Computed values

bare Mo(110) surface, Mo(CO)6 adsorbed on a full inhibitor layer of 2,2,6,6-tetramethyl-3,5-heptanedione (enol) (bound by Hthd → C11H19O2* + ½ H2; 1.3 per nm²), 1.54 nm² supercell | transition-state theory on optB88-vdW//r2SCAN+rVV10 (remark: not checked against measurements; it binds more strongly between the inhibitors; with estimated vibrations) | lg(k_des/s⁻¹), molecular desorption, T = 150 °C 12.3
clean TiN(100), H2 adsorbed on a full inhibitor layer of butanoic acid (bound by nPrCOOH → C4H7O2* + ½ H2; 5.6 per nm²), 1.78 nm² supercell | transition-state theory on optB88-vdW//r2SCAN+rVV10 (remark: r2SCAN+rVV10 missed its lab check on layers' densities and losses) | lg(k_des/s⁻¹), molecular desorption, T = 150 °C 12.1 | lg(k_des/s⁻¹), molecular desorption, T = 250 °C 12.0 | lg(k_des/s⁻¹), molecular desorption, T = 350 °C 12.0 | lg(k_des/s⁻¹), molecular desorption, T = 450 °C 11.9
wurtzite CoO(0001) with 5.7 bridging OH per nm² (a model of cobalt's native oxide), dicarbonyl(cyclopentadienyl)(ethyl)ruthenium adsorbed, 1.40 nm² cell | transition-state theory on rev-vdW-DF2//r2SCAN+rVV10 (remark: not checked against measurements; this method nearly closes the oxide's gap) | lg(k_des/s⁻¹), molecular desorption, T = 150 °C 12.6
(2×1)-reconstructed Si0.5Ge0.5(100) with each dimer atom capped by one H, MoO2Cl2 adsorbed, 1.22 nm² supercell | transition-state theory on optB88-vdW//r2SCAN+rVV10 (remark: not checked against measurements; one random arrangement of the alloy) | lg(k_des/s⁻¹), molecular desorption, T = 150 °C 11.5 | lg(k_des/s⁻¹), molecular desorption, T = 250 °C 12.5